Calculated properties

* PbZrO2Se (P4/mmm): GGA-PBEsol formation energy -1.88 eV per atom
* GaCu2InO4 (gallium copper indium oxide) (P-3m1): GGA-PBE formation energy -1.16 eV per atom
* MoWP2I2 (P-6m2): DFT-LDA formation energy -0.13 eV per atom
* Co6SnGeC2 (P4/mmm): GGA-PBEsol formation energy -0.07 eV per atom
* Er4FeAl6Si6 (Im-3m): GGA-PBE formation energy -0.45 eV per atom
* K2AgAlCl6 (potassium silver aluminum chloride) (Fm-3m): GGA-PBE formation energy -1.52 eV per atom
* Cu2HfVO4 (copper hafnium vanadium oxide) (P4/mmm): GGA-PBE (remark: doubtful: it includes the strain energy of another functional's geometry) formation energy -1.43 eV per atom
* Sc4Ga3BN8 (Pm): GGA-PBE formation energy -0.96 eV per atom